DFT results

## AuSr2 (#58)
DFT-r2SCAN results
atomic volume: 41.6 Å^3/atom

## La2Bi (I4/mmm)
r2SCAN+rVV10 results
atomic volume: 33.8 Å^3/atom

## PdCs2F4 (#123)
DFT-r2SCAN results
atomic volume: 24.6 Å^3/atom

## LaYSeS (R3m)
DFT-r2SCAN results
atomic volume: 24.7 Å^3/atom

## Ce2ON (#166)
DFT-r2SCAN results
atomic volume: 16.1 Å^3/atom

## TlNiRu2O8 (C2/m)
r2SCAN+U results
atomic volume: 15.5 Å^3/atom

## Rh6MnMo5 (#65)
DFT-r2SCAN results
atomic volume: 14.4 Å^3/atom

## Ca2MnPuO6 (R-3)
r2SCAN+U results
atomic volume: 12.6 Å^3/atom

## Ba2CaGa2 (R-3m)
DFT-r2SCAN results
atomic volume: 34.2 Å^3/atom

## ordered Ba0.3Sr0.4Ca0.3 (#6)
DFT-r2SCAN results
atomic volume: 56.4 Å^3/atom

## Rb3Fr2F6 (#12)
DFT-r2SCAN results
atomic volume: 27.1 Å^3/atom

## GaPbO2Cl (#11)
r2SCAN+rVV10 results
atomic volume: 18.4 Å^3/atom